barium hafnium oxide Ba4HfO6 [R-3c], ε_biax = +1% in the (0001) plane, all other strains zero; PBE0@PBE; calculated energy gap 5.35 eV
hcp Ta [P63/mmc]; TPSS; calculated energy gap 0.00 eV [experiment: Ta (Im-3m): band gap = 0 eV (a metal, no gap)]
tantalum niobium carbide TaNb2C3 [P-3m1], biaxial ε∥ = -0.8%, (0001) plane; PBE; calculated energy gap 0.00 eV
TlGeBrI2 [Cm], in the unit cell of CsGeBrI2; GW (G0W0 from PBE); calculated energy gap 1.37 eV